- WSe2, doped with 10^19 cm⁻³ Nb, grown at 1100 °C with anion share 0.75: our DFT code (r²SCAN) (remark: in holes, at the solubility limit) log10 of the doping limit per cm³ 21.08
- crystal of ZnTe grown at anion share 1 and a temperature of 900 °C, with lithium doping of 10^19 per cm³: VASP (PBEsol) (remark: in holes, at the solubility limit) log10 of the doping limit per cm³ 20.38
- phosphorus-doped ZnTe containing 10 mol% CdTe, with a dopant concentration of 10^20 cm⁻³, after growth in 10^−1 bar of hydrogen at 950 °C and anion share 0.4 followed by annealing at 400 °C: VASP (PBEsol) (remark: in holes, at the solubility limit) log10 of the doping limit per cm³ 20.10
- 4H polytype of SiC containing 10^19.6 Al atoms/cm³ and 10^19.8 Ge atoms/cm³ as dopants after growth at 1525 °C with anion share 1: VASP (PBEsol) (remark: in holes, at the solubility limit) log10 of the doping limit per cm³ 19.46
- crystal of GaSb grown at anion share 0.8 and a temperature of 700 °C, with beryllium doping of 10^19.72 per cm³: VASP (PBEsol) (remark: in holes, at the solubility limit) log10 of the doping limit per cm³ 20.49
- GaP:Be,S ([Be] = 10^18.95 cm⁻³, [S] = 10^17.3 cm⁻³) grown at 1000 °C with anion share 0: VASP (PBEsol) (remark: in holes, at the solubility limit) log10 of the doping limit per cm³ 20.15
- GaAs, doped with 10^20.44 cm⁻³ Zn, grown at 1000 °C with anion share 0.8 and 10^−1 bar of hydrogen, annealed at 550 °C: our DFT code (r²SCAN) (remark: in holes, at the solubility limit) log10 of the doping limit per cm³ 20.73
- WS2 with 30% MoS2, doped with 10^19.5 cm⁻³ Nb and 10^18 cm⁻³ F, grown at 900 °C with anion share 1 and 10^−4 bar of hydrogen, annealed at 550 °C: VASP (PBEsol with hybrid band edges) (remark: hydrogen from H2 or its compound with the anion, whichever gives it the lower chemical potential; in holes, at the solubility limit) log10 of the doping limit per cm³ 16.17
- crystal of GaAs grown at anion share 1 and a temperature of 875 °C, with zinc doping of 10^19.3 per cm³: our DFT code (r²SCAN) (remark: in holes, at the solubility limit) log10 of the doping limit per cm³ 20.31
- 4H-SiC sample with 10^19.1 aluminum impurity atoms per cubic centimeter, grown at an anion share of 1 and a temperature of 1900 °C: VASP (PBEsol with hybrid band edges) (remark: in holes, at the solubility limit) log10 of the doping limit per cm³ 17.52
- CdTe, doped with 10^19.5 cm⁻³ Na, grown at 900 °C with anion share 1: VASP (PBEsol with hybrid band edges) (remark: in holes, at the solubility limit) log10 of the doping limit per cm³ 17.34
- GaP doped to 10^19.3 cm⁻³ with magnesium, grown at 1000 °C in 10^−1 bar of hydrogen with the anion chemical potential a fraction 0.6 of the way from the anion-poor to the anion-rich limit, and subsequently annealed at 475 °C: VASP (PBEsol with hybrid band edges) (remark: in holes, at the solubility limit) log10 of the doping limit per cm³ 18.26
- WS2, doped with 10^20.2 cm⁻³ Ta, grown at 1100 °C with anion share 0: VASP (PBEsol with hybrid band edges) (remark: in holes, at the solubility limit) log10 of the doping limit per cm³ 20.57
- crystal of AlSb grown at anion share 0.4 and a temperature of 525 °C, with germanium doping of 10^18.7 per cm³: our DFT code (r²SCAN) (remark: in holes, at the solubility limit) log10 of the doping limit per cm³ 19.22
- GaAs with 30% AlAs, doped with 10^19.65 cm⁻³ Be, grown at 850 °C with anion share 0.5: our DFT code (r²SCAN) (remark: in holes, at the solubility limit) log10 of the doping limit per cm³ 20.26
- GaAs, doped with 10^19.85 cm⁻³ Be, grown at 850 °C with anion share 0.5: HSE (33% exact exchange) defect energies in mass action (remark: in holes, at the solubility limit) log10 of the doping limit per cm³ 20.03
- crystal of GaSe grown at anion share 1 and a temperature of 550 °C, with magnesium doping of 10^16.55 per cm³: VASP (PBEsol with hybrid band edges) (remark: in holes, at the solubility limit) log10 of the doping limit per cm³ 14.96
- crystal of ZnTe grown at anion share 0.42 and a temperature of 950 °C, with arsenic doping of 10^18.35 per cm³: VASP (PBEsol) (remark: in holes, at the solubility limit) log10 of the doping limit per cm³ 20.27
- 11% ZnTe-alloyed ZnSe:As (N_As = 10^17.3 cm⁻³, T_growth = 800 °C, anion share = 0.5): VASP (PBEsol with hybrid band edges) (remark: in holes, at the solubility limit) log10 of the doping limit per cm³ 12.35
- 10% SnSe-alloyed SnS:Na (N_Na = 10^18.5 cm⁻³, T_growth = 300 °C, anion share = 0.85): VASP (PBEsol with hybrid band edges) (remark: in holes, at the solubility limit) log10 of the doping limit per cm³ 19.60
- 50% InAs-alloyed GaAs:Hg (N_Hg = 10^20.1 cm⁻³, T_growth = 900 °C, anion share = 0.75): VASP (PBEsol) (remark: in holes, at the solubility limit) log10 of the doping limit per cm³ 19.60
- crystal of BP grown at anion share 0 and a temperature of 900 °C, with beryllium doping of 10^18.8 per cm³: VASP (PBEsol with hybrid band edges) (remark: in holes, at the solubility limit) log10 of the doping limit per cm³ 18.09
- germanium containing 10^18.1 gallium atoms per cm³ and grown at 575 °C: VASP (PBEsol with hybrid band edges) (remark: in holes, at the solubility limit) log10 of the doping limit per cm³ 20.36
- zinc-doped InAs containing 47 mol% GaAs, with a dopant concentration of 10^19.3 cm⁻³, after growth in 10^−1 bar of hydrogen at 800 °C and anion share 0.9 followed by annealing at 400 °C: VASP (PBEsol with hybrid band edges) (remark: in holes, at the solubility limit) log10 of the doping limit per cm³ 19.85